Simulation summary

| Formula | Space group | System | Theory | Remark | Result |
|---|---|---|---|---|---|
| O⁻ production by DEA to gas-phase RuOF4 with RuF4 as the neutral fragment | - | - | B2GP-PLYP-D3(BJ)//ωB97X-D3(BJ) | not checked against measurements | reaction threshold energy from thermochemistry at 0 K 2.57 eV |
| beta-Si3N4 | P63/m, #176 | vacancy–carbon defect pair (V_N–C_Si), charge 0, spin 1/2, on the N site with 3 Si at a mean 1.73 Å, about Cs symmetry, nucleus: Si with 3 N at 1.76 to 1.79 Å, 3.34 Å from the atom with the most spin | DD-PBE0 on HSE06 geometries | the isotropic part lacks core polarization | isotropic part of the ²⁹Si hyperfine tensor -20.1 MHz; silicon-29 dipolar hyperfine coupling constant (A∥ − A_iso)/2 -1.46 MHz |
| reaction MoBr4(g) + SiH4(g) → Mo(s) + SiBr4(g) + 2 H2(g) | - | - | rev-vdW-DF2 | this method missed its lab check, putting depositions too far uphill | reaction energy without zero-point or thermal corrections -2.17 eV; Gibbs reaction energy at 200 °C, all gases at 1 bar each -2.50 eV; Gibbs reaction energy at 300 °C, all gases at 1 bar each -2.56 eV; Gibbs reaction energy at 400 °C, all gases at 1 bar each -2.62 eV |
| 3C-SiC | - | hydrogen–carbon defect pair (H_i–C_Si), ground-state configuration in each charge state | DD-r2SCAN | not checked against measurements | P_min (q = +1, E_F at VBM), lowest principal value of the elastic dipole tensor P_ij (P > 0 for expansion) -13.8 eV; P_2 (principal elastic dipole components ordered P_1 ≤ P_2 ≤ P_3, positive = expansive), q = +1, E_F = E_VBM -13.8 eV; elastic dipole tensor, max. principal value (q = +1, E_F at VBM, > 0 for expansion) 11.7 eV |
| In/Nb-substituted SrTiO3 in the perovskite structure (1 Ti-site In and 1 Ti-site Nb per 4 f.u.) | - | 0 K clamped monodomain response, lowest-energy atomic arrangement found, zero-stress geometry in P1, axes a_pc ≤ b_pc ≤ c_pc | PBEsol | the same calculation in r2SCAN+rVV10 missed its lab check; functionals disagree on how polar it is; the cell is polar, so this may be a frozen ferroelectric's response; omits the quantum motion that keeps real SrTiO3 non-polar | mean static relative permittivity 75.0; a-axis static dielectric constant 52.0; ε_b(0) 64.7; static permittivity parallel to the c axis 108 |
| AuNi3Si6 | R-3m, #166 | r2SCAN-relaxed structure | PBEsol + Boltzmann transport with a constant mean free path | not checked against measurements | orbital magnetoresistance with the field perpendicular to the current (three-axis average, field × mean free path = 100 T nm) 1.3 %; orbital magnetoresistance with the field perpendicular to the current (three-axis average, field × mean free path = 1000 T nm) 50 %; ordinary (orbital) longitudinal magnetoresistance averaged over three axes at a field–mean-free-path product of 100 T nm 0.97 %; ordinary (orbital) longitudinal magnetoresistance averaged over three axes at a field–mean-free-path product of 1000 T nm 34 % |
| gas-phase reaction Fe(acac)3 + NH3 → Fe(NH2)(acac)2 + Hacac | - | acac: acetylacetonato | ωB97M(2)//PBE0-D3(BJ) | not checked against measurements; the saddle lies below the separated products; a ground state's spin is unsure; a lower saddle may have been missed; the barrier from the reactants' complex may be much higher | apparent enthalpy barrier of the single step at 298 K, relative to infinitely separated reactants 83.4 kJ mol⁻¹ |
| CuHfSi2 | P4/nmm, #129 | r2SCAN-relaxed structure | r2SCAN + Boltzmann transport with a constant relaxation time | this method missed its lab check on Hall coefficients for a constant mean free path | weak-field ordinary Hall coefficient at 295 K with the magnetic field along the a axis 4.59 ×10⁻¹⁰ m³/C; 295 K low-field ordinary Hall coefficient (B along c, electrons negative, holes positive) 0.383 ×10⁻¹⁰ m³/C; 295 K ordinary Hall coeff. (low field, avg. over directions, − for electrons, + for holes) 3.19 ×10⁻¹⁰ m³/C |
| ZnInGaO4 | R3m | Fe on Ga's site, ordered model, charge +1, 4 unpaired electrons, no free-carrier scattering, 1e20 defects/cm³, averaged over directions | r2SCAN + T-matrix and Boltzmann transport | this method missed its lab check on dopants that give free carriers; leaves out scattering by the defect's spin or reorientation; the change in the bonds probably reaches beyond the atoms calculated; the real, disordered material conducts heat much less well | lattice thermal conductivity κ_L at 300 K in the mass-only approximation for defect scattering 24.7 W m-1 K-1 |
| AlN(10-10), with one F on each top Al and one H on each top N, after adsorbing 2.2 HF per nm² | - | removal of one surface atom as AlF3(g), 0.93 nm² cell | RPBE//r2SCAN+rVV10 | not checked against measurements; a rebuilt layer, which a real surface needn't reach; an upper bound | lowest removal energy found among the sites, with any ligands supplied by the surface 3.26 eV |
| Ga2NiY | Cmcm, #63 | r2SCAN-optimized geometry with lattice parameters a < c < b | r2SCAN + SOC + Boltzmann transport with a constant mean free path | not checked against measurements | orbital magnetoresistance with the field perpendicular to the current (three-axis average, field × mean free path = 100 T nm) 1.3 %; orbital magnetoresistance with the field perpendicular to the current (three-axis average, field × mean free path = 1000 T nm) 30 %; ordinary (orbital) longitudinal magnetoresistance averaged over three axes at a field–mean-free-path product of 100 T nm 0.24 %; ordinary (orbital) longitudinal magnetoresistance averaged over three axes at a field–mean-free-path product of 1000 T nm 6.4 % |
| gaseous MnOCl | - | name: chlorooxomanganese | ωB97M-V//ωB97X-D3(BJ) | spin-contaminated | spin multiplicity of the lowest electronic state 5 |